[r2SCAN+rVV10 with HSE06 band edges] P63/mmc Cd(0001) on I-42d CuPN2(100) (remark: this method failed a lab check: a barrier's change between two metals on one substrate): electron barrier = 2.12 eV, hole barrier = 1.17 eV